Computed values

formula	symmetry	case	functional	IP [eV]
SnGeO4(100)	I4_1md	9.8 Å thick	optB88-vdW	7.22
VTlK2Se4(001)	I-42m	7.6 Å thick	HSE	5.98